Computed values

When hafnium replacing yttrium in IrYSi [Pnma] (12.5% Hf) is calculated with HSE06, the electronic density of states near the Fermi level (within about 0.4 eV) is 0.239 states/eV per atom.
We ran optB88-vdW on Ta4Zr3C7 [C2/m] and found that its electronic density of states near the Fermi level (within about 0.4 eV) is 0.274 states/eV per atom.
When CuY2Te [P21/m] is calculated with TM, the electronic density of states near the Fermi level (within about 0.4 eV) is 0.718 states/eV per atom.
We ran rMS-RPBEl on tungsten replacing aluminum (site 2 of 2) in D022 Al3V [I4/mmm] (16.7% W) and found that its electronic density of states near the Fermi level (within about 0.4 eV) is 0.613 states/eV per atom.